Q: What does r²SCAN+U give for molybdenum oxide (Mo2O5) (#7)?
A: The lead of the best altermagnetic order over the best other is -66.0 meV per magnetic atom.

Q: What does r²SCAN+rVV10 give for Ni2ZrS4 (P3m1)?
A: The density is 4.58 g/cm³, the energy above competing phases is 36 meV/atom, the cohesive energy is 5.04 eV/atom and the states at Fermi level is 0.07 per eV per atom.

Q: What does r2SCAN give for BaSn2AsN (P3m1)?
A: The density is 5.41 g/cm³, the energy above competing phases is 259 meV/atom, the cohesive energy is 3.55 eV/atom and the states at Fermi level is 0.08 per eV per atom.

Q: What does r²SCAN+rVV10 give for Si2Sb3 (#11)?
A: The density is 5.19 g/cm³, the energy above competing phases is 39 meV/atom, the cohesive energy is 3.57 eV/atom and the states at Fermi level is 0.10 per eV per atom.